Computed values

crystal	space group	method	result	experimental value
Y2HfO5	Pnma	Boltzmann equation in the hybrid HSE06	coherence fraction κ_C/κ_L at room temperature (HSE06, BTE) 9.03 %; HSE06 Boltzmann-transport lattice thermal conductivity anisotropy (highest/lowest direction) at room temperature 1.33; lowest principal lattice thermal conductivity (LTC) at room temperature from an HSE06 phonon BTE calculation 6.01 W/mK; average phonon linewidth-to-frequency ratio at room temperature from the Boltzmann transport equation with HSE06 2.01 %; average lattice thermal conductivity at room temperature (HSE06) 6.99 W/mK	-
BaSr2(PO4)2	R-3m	Boltzmann equation in the hybrid HSE06	coherence fraction κ_C/κ_L at room temperature (HSE06, BTE) 29.13 %; HSE06 Boltzmann-transport lattice thermal conductivity anisotropy (highest/lowest direction) at room temperature 1.03; lowest principal lattice thermal conductivity (LTC) at room temperature from an HSE06 phonon BTE calculation 1.21 W/mK; average phonon linewidth-to-frequency ratio at room temperature from the Boltzmann transport equation with HSE06 5.93 %; average lattice thermal conductivity at room temperature (HSE06) 1.23 W/mK	-
tetragonal strontium molybdate(VI)	-	Boltzmann equation in the hybrid HSE06	coherence fraction κ_C/κ_L at room temperature (HSE06, BTE) 9.43 %; HSE06 Boltzmann-transport lattice thermal conductivity anisotropy (highest/lowest direction) at room temperature 1.16; smallest principal value of the lattice thermal conductivity tensor at room temperature (HSE06) 2.75 W/mK; average phonon linewidth-to-frequency ratio at room temperature from the Boltzmann transport equation with HSE06 2.26 %; direction-averaged lattice thermal conductivity κ_lat at room temperature from the HSE06 phonon BTE 3.04 W/mK	thermal conductivity = 4.1 W/(m K) (scheelite, single crystal, along c)
CuMgO2	Cmme	Boltzmann equation in the hybrid HSE06	coherence fraction κ_C/κ_L at room temperature (HSE06, BTE) 2.36 %; average phonon linewidth-to-frequency ratio at room temperature from the Boltzmann transport equation with HSE06 1.53 %	-
Cu2MgIn2S5	Cm	Boltzmann equation in the hybrid HSE06	coherence fraction κ_C/κ_L at room temperature (HSE06, BTE) 3.00 %; HSE06 Boltzmann-transport lattice thermal conductivity anisotropy (highest/lowest direction) at room temperature 1.27; lowest principal lattice thermal conductivity (LTC) at room temperature from an HSE06 phonon BTE calculation 4.79 W/mK; average phonon linewidth-to-frequency ratio at room temperature from the Boltzmann transport equation with HSE06 3.20 %; average lattice thermal conductivity at room temperature (HSE06) 5.4 W/mK	-
CuMgInTe3	Cm	Boltzmann equation in the hybrid HSE06	coherence fraction κ_C/κ_L at room temperature (HSE06, BTE) 0.77 %; HSE06 Boltzmann-transport lattice thermal conductivity anisotropy (highest/lowest direction) at room temperature 1.46; lowest principal lattice thermal conductivity (LTC) at room temperature from an HSE06 phonon BTE calculation 4.78 W/mK; average phonon linewidth-to-frequency ratio at room temperature from the Boltzmann transport equation with HSE06 1.56 %; average lattice thermal conductivity at room temperature (HSE06) 5.7 W/mK	-
BeZnSi2As4	I-42m	Boltzmann equation in the hybrid HSE06	coherence fraction κ_C/κ_L at room temperature (HSE06, BTE) 0.21 %; HSE06 Boltzmann-transport lattice thermal conductivity anisotropy (highest/lowest direction) at room temperature 1.25; lowest principal lattice thermal conductivity (LTC) at room temperature from an HSE06 phonon BTE calculation 36.59 W/mK; average phonon linewidth-to-frequency ratio at room temperature from the Boltzmann transport equation with HSE06 0.34 %; average lattice thermal conductivity at room temperature (HSE06) 42.6 W/mK	-
Hg3ZnTe4	I-42m	Boltzmann equation in the hybrid HSE06	coherence fraction κ_C/κ_L at room temperature (HSE06, BTE) 8.67 %; average phonon linewidth-to-frequency ratio at room temperature from the Boltzmann transport equation with HSE06 6.19 %	-
Rb2Mn3O4	C2/c	Boltzmann equation in the hybrid HSE06	coherence fraction κ_C/κ_L at room temperature (HSE06, BTE) 17.56 %; mode-averaged phonon linewidth normalized by frequency at room temperature with the HSE06 hybrid functional 3.1 %	-
PaVO5	C2/c	Boltzmann equation in the hybrid HSE06	coherence fraction κ_C/κ_L at room temperature (HSE06, BTE) 14.64 %; HSE06 Boltzmann-transport lattice thermal conductivity anisotropy (highest/lowest direction) at room temperature 3.02; lowest principal lattice thermal conductivity (LTC) at room temperature from an HSE06 phonon BTE calculation 1.10 W/mK; average phonon linewidth-to-frequency ratio at room temperature from the Boltzmann transport equation with HSE06 4.50 %; direction-averaged lattice thermal conductivity κ_lat at room temperature from the HSE06 phonon BTE 2.47 W/mK; κ_l,avg (HSE06, T = 300 K, grain size 20 nm) 1.55 W/mK	-
CdZn3O4	P-43m	Boltzmann equation in the hybrid HSE06	coherence fraction κ_C/κ_L at room temperature (HSE06, BTE) 1.38 %; HSE06 Boltzmann-transport lattice thermal conductivity anisotropy (highest/lowest direction) at room temperature 1.00; lowest principal lattice thermal conductivity (LTC) at room temperature from an HSE06 phonon BTE calculation 22.18 W/mK; average phonon linewidth-to-frequency ratio at room temperature from the Boltzmann transport equation with HSE06 1.06 %; average lattice thermal conductivity at room temperature (HSE06) 22.2 W/mK	-
Zn2GeSiN4	Pmn21	Boltzmann equation in the hybrid HSE06	coherence fraction κ_C/κ_L at room temperature (HSE06, BTE) 0.32 %; HSE06 Boltzmann-transport lattice thermal conductivity anisotropy (highest/lowest direction) at room temperature 1.25; lowest principal lattice thermal conductivity (LTC) at room temperature from an HSE06 phonon BTE calculation 51.49 W/mK; average phonon linewidth-to-frequency ratio at room temperature from the Boltzmann transport equation with HSE06 0.56 %; average lattice thermal conductivity at room temperature (HSE06) 59.7 W/mK	-
MgHfO3 (magnesium hafnate)	R3c	Boltzmann equation in the hybrid HSE06	coherence fraction κ_C/κ_L at room temperature (HSE06, BTE) 2.41 %; HSE06 Boltzmann-transport lattice thermal conductivity anisotropy (highest/lowest direction) at room temperature 1.21; lowest principal lattice thermal conductivity (LTC) at room temperature from an HSE06 phonon BTE calculation 10.94 W/mK; mode-averaged phonon linewidth normalized by frequency at room temperature with the HSE06 hybrid functional 1.4 %; direction-averaged lattice thermal conductivity κ_lat at room temperature from the HSE06 phonon BTE 11.69 W/mK	-
Gd2HfO5	Cmcm	Boltzmann equation in the hybrid HSE06	coherence fraction κ_C/κ_L at room temperature (HSE06, BTE) 3.48 %; mode-averaged phonon linewidth normalized by frequency at room temperature with the HSE06 hybrid functional 1.8 %	-
Mg2GaSbN4	Pmn21	Boltzmann equation in the hybrid HSE06	coherence fraction κ_C/κ_L at room temperature (HSE06, BTE) 0.32 %; HSE06 Boltzmann-transport lattice thermal conductivity anisotropy (highest/lowest direction) at room temperature 1.53; lowest principal lattice thermal conductivity (LTC) at room temperature from an HSE06 phonon BTE calculation 50.33 W/mK; mode-averaged phonon linewidth normalized by frequency at room temperature with the HSE06 hybrid functional 0.4 %; direction-averaged lattice thermal conductivity κ_lat at room temperature from the HSE06 phonon BTE 63.43 W/mK	-
Rb2NaMnF6	I4/mmm	Boltzmann equation in the hybrid HSE06	coherence fraction κ_C/κ_L at room temperature (HSE06, BTE) 16.00 %; average phonon linewidth-to-frequency ratio at room temperature from the Boltzmann transport equation with HSE06 6.70 %	-